First-principles data

Crystal	Symmetry	Case	experimental value	Theory	Result
monoclinic Mg8ZnN6	No. 12	-	-	DFT (r2SCAN)	density 3.32 g/cm3; energy above the convex hull of competing phases 137 meV/atom; cohesive energy 3.63 eV per atom
ZnAl2GeN4	I-42m	-	-	DFT (r2SCAN)	density 4.74 g/cm3; energy above the convex hull of competing phases 9 meV/atom; cohesive energy 4.94 eV per atom
monoclinic Cu2HgGeTeSe3	No. 8	-	-	r2SCAN+rVV10	density 6.58 g/cm3; energy above the convex hull of competing phases 25 meV/atom; cohesive energy 3.20 eV per atom
Mg16PS15	Fmm2	-	-	r2SCANh	density 2.05 g/cm3; energy above the convex hull of competing phases 86 meV/atom
Hf2AlN MAX phase	-	-	-	DFT (r2SCAN)	density 10.57 g/cm3; energy above the convex hull of competing phases 34 meV/atom; cohesive energy 6.45 eV per atom; N(EF) 0.32 per eV per atom
triclinic NdZr15O32	No. 1	-	-	DFT (PBEsol)	density 5.90 g/cm3; energy above the convex hull of competing phases 34 meV/atom; N(EF) 0.22 per eV per atom
Ni3In2Se2 shandite	-	-	-	r2SCAN+rVV10	density 7.94 g/cm3; energy above the convex hull of competing phases 0 meV/atom; cohesive energy 4.01 eV per atom; N(EF) 0.53 per eV per atom
tetragonal CaMn2F6	No. 136	-	-	DFT (r2SCAN)	density 3.50 g/cm3; energy above the convex hull of competing phases 33 meV/atom; cohesive energy 4.85 eV per atom
monoclinic MoMn3B4	No. 6	-	-	DFT (r2SCAN)	density 6.93 g/cm3; energy above the convex hull of competing phases 32 meV/atom; cohesive energy 5.46 eV per atom; N(EF) 0.33 per eV per atom
RbK3(TeO3)2	P-3	-	-	r2SCAN+rVV10	density 3.83 g/cm3; cohesive energy 3.80 eV per atom
Sr4Ti4O11	Amm2	-	-	DFT (r2SCAN)	density 4.97 g/cm3; energy above the convex hull of competing phases 35 meV/atom; cohesive energy 6.33 eV per atom; N(EF) 0.22 per eV per atom
C14 ZrFe2	No. 194	-	ZrFe2 (Fd-3m): density 7.69 g/cm³	DFT (r2SCAN)	density 7.49 g/cm3; energy above the convex hull of competing phases -78 meV/atom; cohesive energy 5.20 eV per atom; N(EF) 0.57 per eV per atom
tetragonal Ti3Os2	No. 123	-	-	DFT (r2SCAN)	density 11.50 g/cm3; energy above the convex hull of competing phases 28 meV/atom; cohesive energy 6.70 eV per atom; N(EF) 0.54 per eV per atom
tetragonal Zn2SbI	No. 122	-	-	r2SCAN+rVV10	density 5.18 g/cm3; energy above the convex hull of competing phases 41 meV/atom; cohesive energy 2.12 eV per atom
Gd2RhSi3	P6/mmm	-	-	DFT (r2SCAN)	density 7.10 g/cm3; energy above the convex hull of competing phases -22 meV/atom; cohesive energy 5.54 eV per atom; N(EF) 0.34 per eV per atom
triclinic BiMnO(AsO4)	No. 2	-	-	DFT (r2SCAN)	density 6.28 g/cm3; energy above the convex hull of competing phases 23 meV/atom; cohesive energy 4.41 eV per atom
cubic Y15RuAu16	No. 225	-	-	DFT (r2SCAN)	density 10.51 g/cm3; cohesive energy 4.67 eV per atom; N(EF) 0.45 per eV per atom
Hf5N4	I4/m	no spin	-	DFT (r2SCAN)	density 13.64 g/cm3; cohesive energy 7.43 eV per atom; N(EF) 0.443 per eV per atom
AsSe2	C2	-	-	vdW-DF-cx	density 5.35 g/cm3; energy above the convex hull of competing phases 28 meV/atom
monoclinic VAu5	No. 12	-	-	DFT (r2SCAN)	density 16.66 g/cm3; energy above the convex hull of competing phases 44 meV/atom; cohesive energy 3.68 eV per atom; N(EF) 0.42 per eV per atom
Sc5Sb4S	I4/mmm	-	-	DFT (r2SCAN)	density 5.15 g/cm3; energy above the convex hull of competing phases 52 meV/atom; cohesive energy 4.60 eV per atom; N(EF) 0.26 per eV per atom
rhombohedral Mg15TiSi8O32	No. 166	-	-	r2SCAN0	density 3.68 g/cm3; energy above the convex hull of competing phases 63 meV/atom
cubic La4RuAg	No. 216	-	-	DFT (r2SCAN)	density 7.28 g/cm3; energy above the convex hull of competing phases 19 meV/atom; cohesive energy 4.41 eV per atom; N(EF) 0.92 per eV per atom
C11b FeAl2	-	spin-paired calculation	-	DFT (r2SCAN)	density 4.88 g/cm3; cohesive energy 4.20 eV per atom